First-principles data

Formula & Symmetry & System & Theory & Result \\
\hline
AlFeSrSe$_4$ & P4/nbm, #125 & at 3 GPa & rSCAN & total magnetic moment per atom 0.71 μ_B/atom \\
Ir$_4$Fe & C2/m, #12 & -1% equibiaxial strain in (001) & PET-OMat-S (machine-learned potential) & cell volume per atom 13.6 Å³ per atom \\
Au$_2$Ta & Cmmm, #65 & constrained to the TaRh$_2$ lattice & WC & computed band gap 0.00 eV \\
AlZnAgSe$_3$ & Cc, #9 & - & PBEsol & Γ-point frequency of the computational cell's topmost phonon branch 371.6 cm-1; relative energy vs. the Cm ordering with 71% heteroatomic pairs -1.740 meV/atom \\